First-principles data

compound	space group	functional	formation energy from the elements [eV atom⁻¹]
rhombohedral AgNaSb2O6	R3	r2SCAN+rVV10	-1.50
monoclinic Ba2TlTeO6	C2/m	r2SCAN	-1.98